Formula, Symmetry, Case, Method, Remark, Energy relative to the P3m1 phase [meV per atom]
PbHgSe2, "R-3m, #166", -, RPA@r²SCAN, -, 39.97
4H-zinc sulphide, "P6_3mc, #186", initial space group P63mc, LDA, doubtful: it includes the strain energy of another functional's geometry, 1.18
MgS, P63mc, started as P63mc, r2SCAN, -, -1.96
greenockite (cadmium sulphide), -, B4-type starting model, PBEsol, -, -1.75
SiSn, P63mc, -, WC, doubtful: it includes the strain energy of another functional's geometry, 0.75
ScAgSe2, "C2/m, #12", -, optB86b-vdW, doubtful: it includes the strain energy of another functional's geometry, -4.82
HfTaZr, Imma, -, RPA@r²SCAN, doubtful: it includes the strain energy of another functional's geometry, 173.6
zinc-blende mercury sulfide, -, -, r2SCAN, -, -1.45
AuPbBi, "F-43m, #216", -, TM, doubtful: it includes the strain energy of another functional's geometry, -55.83
2H-silicon carbide, -, B4-type starting model, PBEsol+D3(BJ), -, 2.91
TeAsI, P21/m, -, SCAN, doubtful: it includes the strain energy of another functional's geometry, -4.48